According to r2SCAN shifted to the HSE06 gap + SOC, PbBiO(PO₄) (space group P1̄, #2) has a RI (long-wavelength limit) of 2.04, a high-frequency relative permittivity of 4.16, a refractive index at a wavelength of 589 nm of 2.10, an optical anisotropy Δn in the long-wavelength limit of 0.060, a Δn(589 nm) of 0.070 and an Abbe value of 24.

According to r2SCAN+rVV10 shifted to the HSE06 gap, Li₃Y₃NpTe₈ (space group R3̄m, #166) has a RI (long-wavelength limit) of 2.81, a high-frequency relative permittivity of 7.90, a refractive index at a wavelength of 589 nm of 3.18, an optical anisotropy Δn in the long-wavelength limit of 0.182, a Δn(589 nm) of 0.465 and a direct-transition absorption onset at α = 1 × 10⁴ cm⁻¹ of 1.71 eV.

According to r2SCAN+rVV10 shifted to the HSE06 gap, LiHgOCl (space group Pmma) has a RI (long-wavelength limit) of 1.96, a high-frequency relative permittivity of 3.84, a refractive index at a wavelength of 589 nm of 2.01, an optical anisotropy Δn in the long-wavelength limit of 0.175, a Δn(589 nm) of 0.194 and an Abbe value of 24.

According to r2SCAN shifted to the HSE06 gap, Y2TiMoO8 (space group I-4) has a RI (long-wavelength limit) of 2.15, a high-frequency relative permittivity of 4.64, a refractive index at a wavelength of 589 nm of 2.22, an optical anisotropy Δn in the long-wavelength limit of 0.099, a Δn(589 nm) of 0.112 and an Abbe value of 25.

According to r2SCAN shifted to the HSE06 gap, Ca₇NbSi₂N₉ (space group P2₁/m, #11) has a RI (long-wavelength limit) of 2.26, a high-frequency relative permittivity of 5.10, a refractive index at a wavelength of 589 nm of 2.36, an optical anisotropy Δn in the long-wavelength limit of 0.062, a Δn(589 nm) of 0.099 and an Abbe value of 16.

According to r2SCAN shifted to the HSE06 gap, Rb₂LiNp₃O₁₂ (space group R3̄m, #166) has a RI (long-wavelength limit) of 2.07, a high-frequency relative permittivity of 4.28, a refractive index at a wavelength of 589 nm of 2.18, an optical anisotropy Δn in the long-wavelength limit of 0.136, a Δn(589 nm) of 0.232 and an Abbe value of 11.

At the r2SCAN+rVV10 shifted to the HSE06 gap level, C34H24Cl2O6 (space group P-1) shows a RI (long-wavelength limit) of 1.87, a high-frequency relative permittivity of 3.50, a refractive index at a wavelength of 589 nm of 1.96, an optical anisotropy Δn in the long-wavelength limit of 0.519, a Δn(589 nm) of 0.645 and an Abbe value of 11.

According to r2SCAN shifted to the HSE06 gap, KCdAu₃(CN)₆ (space group P312, #149) has a RI (long-wavelength limit) of 1.89, a high-frequency relative permittivity of 3.59, a refractive index at a wavelength of 589 nm of 1.99, an optical anisotropy Δn in the long-wavelength limit of 0.111, a Δn(589 nm) of 0.046 and an Abbe value of 9.7.

According to r2SCAN shifted to the HSE06 gap, KPO₃ (space group Pnma, #62) has a RI (long-wavelength limit) of 1.50, a high-frequency relative permittivity of 2.26, a refractive index at a wavelength of 589 nm of 1.51, an optical anisotropy Δn in the long-wavelength limit of 0.029, a Δn(589 nm) of 0.031 and an Abbe value of 82. As measured, KPO3 (amorphous) has a refractive index of 1.474 (at 546.1 nm).

According to r2SCAN shifted to the HSE06 gap, Na₄TiS₄ (space group P4̄2₁c, #114) has a RI (long-wavelength limit) of 2.05, a high-frequency relative permittivity of 4.21, a refractive index at a wavelength of 589 nm of 2.17, an optical anisotropy Δn in the long-wavelength limit of 0.043, a Δn(589 nm) of 0.055 and an Abbe value of 12.

At the r2SCAN+U+rVV10 shifted to the HSE06 gap level, CeFeBr₆ (space group P3̄1m, #162) shows a RI (long-wavelength limit) of 2.10, a high-frequency relative permittivity of 4.41, a refractive index at a wavelength of 589 nm of 2.52, an optical anisotropy Δn in the long-wavelength limit of 0.231, a Δn(589 nm) of 0.781 and a direct-transition absorption onset at α = 1 × 10⁴ cm⁻¹ of 2.09 eV.

According to r2SCAN+U shifted to the HSE06 gap, CaV(CO3)2 (space group R-3) has a RI (long-wavelength limit) of 1.72, a high-frequency relative permittivity of 2.97, a refractive index at a wavelength of 589 nm of 1.75, an optical anisotropy Δn in the long-wavelength limit of 0.198, a Δn(589 nm) of 0.214 and an Abbe value of 39.